Crystal	Space group	System	Method	Remark	Result
MnV5Si2	P-4m2	As_Si, site fraction 1/8	BEEF-vdW	doubtful: it includes the strain energy of another functional's geometry	energy of substitution 0.28 eV
TaRh4Al5	P4/mmm	(110) surface, 4.2 Å film	optB88-vdW	doubtful	DOS within ~0.2 eV of EF 0.503 states/eV per atom
SnPt2STe5	Cm	-	rVV10	-	calculated band gap Eg 0.00 eV
Cu2SrO3	Cmmm	Lu_Sr, site fraction 1/6	HSE06	-	DOS within ~0.4 eV of EF 0.259 states/eV per atom